With PBEsol ΔSCF on r2SCAN+rVV10 geometries, we obtain for a surface Al atom (bonded to 3 O, and to C of the adsorbate; 0.3 Å above the adsorbate-free surface's top heavy atom) beside reacted AlMe2(OiPr) (split into C4H10AlO (on Al and O) and CH3 (on Al)) on clean α-Al2O3(0001) slab (coverage 0.73 per nm²) (remark: its lab check passed, but had no case like this; its calibration, in a metal, may not carry over; other products may be lower) a BE(Al 2p3/2) relative to E_vac of the surface prior to adsorption (single-line experimental calibration) of 79.12 eV. With RPBE ΔSCF on r2SCAN+rVV10 geometries, we obtain for a surface Al atom (bonded to 6 Ni and 2 Al, and to O of the adsorbate; 0.2 Å above the adsorbate-free surface's top heavy atom) beside intact adsorbed iPrOH on bare NiAl (110) substrate (coverage 1.08 per nm²) (remark: its lab check passed, but had no case like this; its calibration, in a metal, may not carry over) an Al 2p3/2 core-level binding energy (CLBE, Fermi-level reference, aligned to one measured peak) of 72.89 eV. Calculations on a surface Al atom (bonded to 7 Al, and to Cl and Hf of the adsorbate; 0.3 Å above the adsorbate-free surface's top heavy atom) beside intact adsorbed HfCl4 on uncovered (111) face of aluminum (coverage 0.91 per nm²) with RPBE ΔSCF on r2SCAN+rVV10 geometries (remark: its lab check passed, but had no case like this) yield an Al 2p3/2 core-level binding energy (CLBE, Fermi-level reference, aligned to one measured peak) of 73.13 eV and a binding energy offset of the aluminum 2p3/2 photoemission peak from the substrate's own peak of 0.49 eV. With PBEsol ΔSCF on r2SCAN+rVV10 geometries, we obtain for a surface Al atom (bonded to 3 N, and to Cl of the adsorbate; level with the adsorbate-free surface's top heavy atom; Al-N 1.84 to 1.94 Å, Al-adsorbate Cl 2.24 Å; one of 2 alike) beside intact adsorbed TiCl4 on bare AlN (10-10) substrate (coverage 1.08 per nm²) (remark: its lab check passed, but had no case like this; partly dissociated, with a bond stretched by over 18%; its calibration, in a metal, may not carry over) a BE(Al 2p3/2) relative to E_vac of the surface prior to adsorption (single-line experimental calibration) of 78.61 eV. Calculations on a surface Al atom (bonded to 6 Ru and 3 Al, and to 2 Si of the adsorbate; level with the adsorbate-free surface's top heavy atom) beside reacted trisilylamine (split into H4NSi3 (on Al and Ru) and 5 × H (on Ru)) on bare RuAl (110) substrate (coverage 1.00 per nm²) with r2SCAN ΔSCF on r2SCAN+rVV10 geometries (remark: its lab check passed, but had no case like this; its calibration, in a metal, may not carry over; other products may be lower) yield an Al 2p3/2 core-level binding energy (CLBE, Fermi-level reference, aligned to one measured peak) of 72.20 eV. With PBEsol ΔSCF on r2SCAN+rVV10 geometries, we obtain for an Al atom (in CH3Al; bonded to C, and to 3 Ru of the surface) of reacted AlMe3 (split into CH3Al (on Ru) and 2 × CH3 (on Ru)) on uncovered (0001) face of ruthenium (coverage 0.99 per nm²) (remark: its lab check passed, but had no case like this; its calibration, in a metal, may not carry over; other products may be lower) an Al 2p3/2 core-level binding energy (CLBE, Fermi-level reference, aligned to one measured peak) of 72.28 eV. Calculations on an Al atom (in C4H9AlO; bonded to O and C, and to 2 O of the surface) of the adsorbed product of the step O-AlMe(OiPr)* + H → O-AlMe(OCMe2)* + H2 (earlier: AlMe2(OiPr) monomer binds at O-H and loses Me as CH4) on OH-terminated α-cristobalite SiO2(101) bearing 4.9 single Si–OH groups per square nanometer (coverage 0.61 per nm²) with r2SCAN ΔSCF on r2SCAN+rVV10 geometries (remark: its lab check passed, but had no case like this; its calibration, in a metal, may not carry over; the product may have lower forms) yield a BE(Al 2p3/2) relative to E_vac of the surface prior to adsorption (single-line experimental calibration) of 79.53 eV. Calculations on an Al atom (in C4H10AlO; bonded to O and C, and to 3 N of the surface) of the adsorbed product of the step N-H* + AlMe2(OiPr) → N-AlMe(OiPr)* + CH4 on (0001) face of beta-Si3N4 bearing 6.0 NH2 and 6.0 NH species per square nanometre (coverage 0.67 per nm²) with r2SCAN ΔSCF on r2SCAN+rVV10 geometries (remark: its lab check passed, but had no case like this; its calibration, in a metal, may not carry over; the product may have lower forms) yield a BE(Al 2p3/2) relative to E_vac of the surface prior to adsorption (single-line experimental calibration) of 77.26 eV.